Cr2MnSb3 in P-3m1 / DFT-PBEsol / volume: 19 Å³ per atom
AuCuSnBi in P2/m, uniaxial strain ∥ [010]: -1.6% / DFT-PBE / volume: 23 Å³ per atom